DFT results

Crystal; Space group; System; Theory; Work function [eV]
MnS2; -; neutral Mn vacancy in a sheet, 36-atom cell; DFT-PBEsol; 5.9
W8Mo(110) slab; I4/mmm, #139; 6.7 Å film; DFT-PBEsol; 5.0
HfZr2Ag; -; (110)-oriented slab, about 9 Å thick, with Sc for the outermost Zr; DFT-PBEsol; 3.4
NiAgCu4Al2(11-20) slab; R3m, #160; 6.2 Å film; DFT-HSE06; 4.6